First-principles data

[r²SCAN] hexagonal Sc2AlO in P63/mmc, partner: Mg(0001), face: (0 0 1): r2SCAN work of adhesion to Mg(0001) = 2.41 J m-2, Wad/W_coh with Mg(0001) (r2SCAN) = 1.97